Calculated properties

r²SCAN+D3(BJ) gives SnGe3P4 (C2/m, #12) a lattice constant a of 12.81 Å, a lattice constant b of 7.392 Å, a lattice constant c of 8.835 Å, a density of 4.183 g/cm³, a mean distance to the nearest neighbour of 2.360 Å and a β of the conventional cell of 119.1 °.